Formula, Space group, System, Theory, Result
Cu6SnWSe8, F-43m, -, PET-OMAD-S (machine-learned potential), Hill shear modulus 18.30 GPa; Hill Young's modulus E_H 49.18 GPa; elastic constant C11 68.40 GPa; elastic constant C12 44.56 GPa; elastic constant C44 24.39 GPa; VRH Poisson's ratio 0.344
Y3VO6, R3, -, DFT-PBEsol, net spin moment 0.20 μ_B/atom
Y4Au3Zn, P4/mmm, -, DFT-HSE06, average volume per atom 23.2 Å3/atom
CdSe, P42/mnm, +3% biaxial strain in the (100) plane, Stillinger-Weber (force field), strain energy 13.35 meV atom⁻¹; ⟨σ_∥⟩ (tension positive) 2.361 GPa
AuGaSeTe, R3m, at the lattice parameters of TlGaSeTe, HSE06+D3(BJ), density of electronic states g(E) within roughly 0.2 eV on either side of the Fermi level 0.357 states/eV per atom
NaSrHfNbO6, F-43m, -, DFT-HSE06, heat of formation -3.09 eV per atom
PtCoO2, R-3m, -3% axial strain in the [1-100] direction, MACE-MPA-0 (machine-learned potential), average volume per atom 10.8 Å3/atom
IrCuC4, Cmmm, at the lattice parameters of IrCuO4, vdW-DF, density of electronic states g(E) within roughly 0.2 eV on either side of the Fermi level 0.452 states/eV per atom
Fe5Co2Ge, I4/mmm, -, SevenNet-0 (machine-learned potential), heat of formation -0.06 eV per atom
Cr2Rh3Cu, P4/mmm, -, SevenNet-0 (machine-learned potential), Hill shear modulus 39.54 GPa; Hill Young's modulus E_H 111.9 GPa; elastic constant C11 274.8 GPa; elastic constant C12 167.3 GPa; elastic constant C13 216.2 GPa; elastic constant C33 234.7 GPa
CdScPdNi, F-43m, -, DFT-r2SCAN, lattice constant a 6.381 Å; density ρ 8.246 g cm⁻³; nearest-neighbor distance averaged over all atoms 2.763 Å
Ga2Al4N3As3, Cm, "uniaxial ε_[010] = +2%, ε_⊥ = 0", mBEEF, density of electronic states g(E) within roughly 0.4 eV on either side of the Fermi level 0.061 states/eV per atom
MgCu2SnSe4, I-4, -, DFT-PBEsol, heat of formation -0.49 eV per atom
SnZrO3, P4mm, -1% uniaxial strain along [110], DFT-PBEsol, directionally averaged hole effective mass (harmonic mean) 0.487 m_e
C6H18Br2N2Pd, C2/m, -, DFT-HSE06, calculated electronic band gap 3.50 eV
Sr4AuHg3, Pmm2, -, DFT-r2SCAN, density ρ 7.344 g cm⁻³; nearest-neighbor distance averaged over all atoms 3.220 Å; lattice constant a 4.418 Å; b 4.858 Å; unit cell dimension c 12.11 Å; mean distance d_avg of the 2 nearest atoms from the Hg site 3.095 Å